Simulation summary

Ba2SrCa in #216 by r2SCAN+SOC -> density of states within about 0.4 eV of the Fermi level 1.389 states/eV per atom
YSc2N3 in #129, (100) surface, 9.8 Å thick layer by DFT-HSE06 -> theoretical band gap 1.42 eV
InAl2As2Sb in I-4m2, Ge substituting for As, 1 in 10 by DFT-HSE06 -> theoretical widest gap near the Fermi level 1.263 eV, theoretical gap between filled and empty levels 0.000 eV
Mn5Si3-type Zr5Si3, substitutional gold on the zirconium site (AuZr) (8-fold site), sublattice concentration 1/20 by optB88-vdW (remark: doubtful: it includes the strain energy of another functional's geometry) -> substitution energy 1.65 eV
Pt5CuP in P4/mmm by r2SCAN+SOC -> density of states within about 0.4 eV of the Fermi level 0.688 states/eV per atom
Ru7Ni3 in P-6m2, Co substituting for Ru (site 2 of 4), 14.3% Co by WC -> density of states within about 0.4 eV of the Fermi level 1.230 states/eV per atom, spin polarisation near the Fermi level -13.36 %, net spin moment of the cell 1.902 μB, largest spin moment on one atom 0.954 μB
In2AlGa3Te5Se in #8 by r2SCAN+D3(BJ) -> mean electron mass 0.22 m_e
Hf2ZnN in #166, (11-20) surface, 4.8 Å thick layer by r2SCAN+SOC -> work function 3.71 eV
TeAsCl in #186 by HSE06+D3(BJ) -> theoretical band gap 1.61 eV
Ru2AuAl3 in #123, (110) surface, 6.5 Å thick layer by DFT-r2SCAN -> work function 4.81 eV
In3PAs2 in #44, (100) surface, 6.4 Å thick layer by DFT-PBEsol -> ionization energy 5.01 eV
Ni2AlO4 in #141 by WC -> density of states within about 0.4 eV of the Fermi level 0.583 states/eV per atom, spin polarisation near the Fermi level 58.61 %, largest spin moment on one atom 1.195 μB